Simulation summary

CuGaTeSe in Cc / PBEsol+D3(BJ) / formation energy referenced to the I-42d phases of CuGaSe2 and CuGaTe2: 8.813 meV/atom